First-principles data

Q: What does LDA give for rutile TiO2 with 2 La for Ti and 1 Mo for Ti in 8 formula units (lowest arrangement found, stress-free, space group P1, the ideal rutile cell's axes a ≤ b) (remark: the same calculation in PBEsol on the r2SCAN+rVV10 structure missed its lab check; the rutile cell is partly reconstructed)?
A: The a-axis high-frequency permittivity ε$_∞$ is 5.28, the ion-clamped dielectric constant along b is 5.16 and the optical permittivity ε$_∞$ along c is 5.57.

Task: estimate the LDA result for Si-doped rutile TiO$_2$ (1 Si replacing Ti in 8 formula units) ((101) film clamped to the lattice of MoO2, space group P1, the ideal rutile cell's axes) (remark: the same calculation in PBEsol on the r2SCAN+rVV10 structure missed its lab check).
Answer: a-axis high-frequency permittivity ε$_∞$ 5.80, ion-clamped dielectric constant along b 6.01 and optical permittivity ε$_∞$ along c 7.73

Q: What does r2SCAN+rVV10 give for rutile TiO2 ((001) film at -3% biaxial strain, space group P42/mnm, the ideal rutile cell's axes a ≤ b) (remark: not checked against measurements; from finite fields, so perhaps 2-3% low)?
A: The a-axis high-frequency permittivity ε$_∞$ is 6.55, the ion-clamped dielectric constant along b is 6.55 and the optical permittivity ε$_∞$ along c is 7.48.

Task: estimate the PBEsol on r2SCAN+rVV10 geometries result for Ca-substituted rutile TiO$_2$ (8-f.u. supercell, 2 Ca_Ti, 2 oxygen vacancies) (lowest arrangement found, stress-free, space group Ima2, the ideal rutile cell's axes a ≤ b) (remark: this method missed its lab check; the rutile cell is probably only metastable; the rutile cell is partly reconstructed).
Answer: a-axis high-frequency permittivity ε$_∞$ 4.88, ion-clamped dielectric constant along b 4.88 and optical permittivity ε$_∞$ along c 5.36